Calculated properties

Task: estimate the DFT-LDA result for monoclinic ordered GeSe0.25Te0.75 (space group No. 6) (remark: doubtful: the gap is so narrow that the bands may be inverted).
Answer: m_h* (harmonic average over directions) 0.137 m_0

Q: What does rVV10 give for monoclinic C2H9N4O4As (space group No. 9) (on the lattice of C2H9N4O4P) (remark: doubtful)?
A: The m_h* (harmonic average over directions) is 4.091 m_0.

Q: What does r2SCAN meta-GGA give for tetragonal NaIn3As2S2 (space group No. 115)?
A: The m_h* (harmonic average over directions) is 0.257 m_0.

Task: estimate the DFT-LDA result for cubic BaSnF6 (space group No. 225) (-1.6% biaxial strain in the (111) plane) (remark: doubtful).
Answer: m_h* (harmonic average over directions) 9.041 m_0